Computed values

1. LaLuNbO8Ta (P2, No. 3): PBEsol (remark: doubtful) electron effective mass 2.29 m_e